Calculated properties

- K2BaCd2S4 (C2/m): DFT-HSE06 density 3.427 g/cm³, mean distance to the nearest neighbour 2.755 Å, lattice constant a 17.03 Å, lattice constant b 4.289 Å, lattice constant c 8.626 Å, β of the conventional cell 119.0 °
- Sn4Pb (P-3m1): DFT-PBEsol density 8.337 g/cm³, mean distance to the nearest neighbour 3.296 Å, lattice constant a 3.403 Å, mean distance from the Sn site to its 12 nearest neighbours 3.365 Å
- AlAuGe<sub>2</sub>V<sub>4</sub> (P-6m2): DFT-r2SCAN density 8.174 g/cm³, mean distance to the nearest neighbour 2.673 Å, lattice constant a 2.782 Å, lattice constant c 17.37 Å, mean distance from the Ge site to its 6 nearest neighbours 2.655 Å
- Re<sub>2</sub>Se<sub>3</sub>Te (P-6m2): rev-vdW-DF2 density 9.411 g/cm³, mean distance to the nearest neighbour 2.576 Å, lattice constant a 3.414 Å, lattice constant c 25.77 Å, mean distance from the Re site to its 6 nearest neighbours 2.576 Å
- Cd2Fe3Ge (R-3m): DFT-PBEsol density 8.976 g/cm³, mean distance to the nearest neighbour 2.571 Å, lattice constant a 5.054 Å, lattice constant c 11.67 Å, mean distance from the Cd site to its 16 nearest neighbours 2.939 Å
- AsC<sub>2</sub>CdNb<sub>4</sub> (P-6m2): DFT-r2SCAN density 7.984 g/cm³, mean distance to the nearest neighbour 2.361 Å, lattice constant a 3.265 Å, lattice constant c 13.13 Å, mean distance from the Cd site to its 6 nearest neighbours 3.075 Å
- triclinic ordered Rb0.5K0.5C (P-1, #2): DFT-HSE06 density 2.211 g/cm³, mean distance to the nearest neighbour 2.136 Å, lattice constant a 7.097 Å, lattice constant b 8.129 Å, lattice constant c 9.195 Å
- Ga<sub>2</sub>MgN<sub>4</sub>Sn (Pmm2): DFT-HSE06 density 5.856 g/cm³, mean distance to the nearest neighbour 1.978 Å, lattice constant a 3.455 Å, lattice constant b 4.542 Å, lattice constant c 6.116 Å, mean distance from the Ga site to its 5 nearest neighbours 2.120 Å